PBE0 gives Pd2TiIn (Fm-3m) an energy of formation of -0.71 eV per atom.